Computed values

When hexagonal-diamond Ge in P63/mmc (started as lonsdaleite) is calculated with GFN1-xTB (tight binding), the bulk modulus K is 70 GPa. As measured, Ge (Fd-3m) has a bulk modulus of 76 GPa (isotropic aggregate from single-crystal elastic data). We ran DFT-PBEsol on Ag2Sc2TeSe3 in Fmm2 and found that its electron effective mass is 0.99 m0. When SrMnF4 in I4/mcm is calculated with r2SCAN+rVV10, the total magnetic moment per atom is 0.83 Bohr magnetons per atom. When Ga6AsSb5 in Cm is calculated with SCAN (remark: doubtful: it includes the strain energy of another functional's geometry), the formation energy per atom is -0.18 eV atom⁻¹. We ran DFT (LDA) on TaSiC2 in P3m1 and found that its density of states within about 0.2 eV of the Fermi energy is 0.498 states/eV per atom and its Fermi-surface average of vF is 3.286 10⁵ m/s. We ran AM05 on NiHfO3 in R-3 (with the lattice vectors of NiTiO3) (remark: doubtful) and found that its mh* (harmonic average over directions) is 5.115 m0. We ran GFN1-xTB (tight binding) on ordered AlP0.5As0.5 in R3m (remark: without LO-TO splitting) and found that its maximum zone-center phonon frequency (no LO-TO splitting) is 392 cm-1. When ordered CdS0.5Se0.5 in P1 is calculated with GLLB-SC, the computed band gap Eg is 1.82 eV. When gamma-Ag3SI is calculated with PET-OMAD-S+D3(BJ) (machine-learned potential), the energy relative to the R32 phase is -35.47 meV per atom. When MoSSe in P-6m2 is calculated with MACE-MPA-0+D3(BJ) (machine-learned potential), the volume per atom is 19.0 A^3/atom. When CuAgAl2Se4 in I-4 ((001) in-plane biaxial strain of +2%) is calculated with DFT-PBEsol, the cell length a is 5.836 Å, the unit-cell edge length c is 10.80 Å, the mass density is 4.886 g/cm3, the average nearest-neighbor distance is 2.440 Å, the minimum distance from Cu to its nearest neighbors is 2.433 Å and the maximum first-shell bond length around copper is 2.433 Å. We ran DFT-PBEsol on In2BiSbTe4 in C2/m and found that its bulk modulus K is 40 GPa. We ran DFT (r2SCAN) on Ta5NbN6 in Cm ((010) in-plane biaxial strain of +1%) and found that its volume per atom is 11.6 A^3/atom. We ran DFT-PBEsol on HfN in P6_3/mmc and found that its bulk modulus K is 286 GPa. Measurements on HfN (Fm-3m) find a bulk modulus of 260 GPa. When Li2ZrN2 in P-3m1 is calculated with DFT-PBEsol, the computed band gap Eg is 1.69 eV. We ran DFT-PBEsol on ordered Hf0.25Ti0.75Si in Pm (Pm chemical order, 30% hetero-pairs) and found that its computed band gap Eg is 0.00 eV. When SrSnMoO6 in P312 is calculated with SevenNet-0 (machine-learned potential), the lowest ω_opt(Γ) (< 0 if imaginary) is 68.74 cm-1. When Cu2InAlO4 in P-3m1 is calculated with DFT-PBE, the cell length a is 3.110 Å, the unit-cell edge length c is 11.64 Å, the mass density is 5.668 g/cm3, the average nearest-neighbor distance is 1.916 Å, the minimum distance from O to its nearest neighbors is 1.858 Å and the maximum first-shell bond length around oxygen is 2.012 Å. We ran DFT-PBE on HfTi2Ta3N6 in Pmm2 (uniaxially strained by +1.5% along [001]) and found that its density of states within about 0.4 eV of the Fermi energy is 0.423 states/eV per atom, its energy difference ΔE with respect to the unstrained lattice is 2.520 meV per atom and its uniaxial stress σ (positive in tension) is 4.692 GPa. When LaVSb3 in Pbcm is calculated with DFT-PBE, the max. atomic spin moment ms is 1.270 Bohr magnetons. When Cd3HgZn2S6 in P3m1 is calculated with PET-MAD-S 1.6 (machine-learned potential), the formation energy per atom is -0.76 eV atom⁻¹. When a 2D sheet of Mg2Cd2I5Cl3 (strained +1% along both in-plane axes) is calculated with DFT (LDA), the VBM depth below vacuum is 6.23 eV. We ran GFN1-xTB (tight binding) on NbTiS4 in P-6m2 (+1.12% [11-20]/[1-100] shear strain) and found that its density of states within about 0.2 eV of the Fermi energy is 1.166 states/eV per atom, its energy difference ΔE with respect to the unstrained lattice is 0.212 meV per atom and its shear component of the stress tensor is 0.418 GPa. We ran DFT-PBEsol on V2RuFe in P4/mmm ((100) in-plane biaxial strain of +1.6%) and found that its volume per atom is 12.5 A^3/atom.